DFT results

(2×1)-O phase on W(110), with half a monolayer of O in threefold hollow sites, recoil ejection of O from the surface, O recoil at polar 50° from the outward normal, random open azimuth, O outermost with 3 bonds to surface W atoms, 1.13 nm² slab cell, 0 K | r2SCAN | pre-kick mean O-W bond length to the surface 2.05 angstrom | initial Bader charge of the O recoil atom -1.04 e | mean Bader charge ⟨q_W⟩ of its bonding partners before the recoil 0.51 e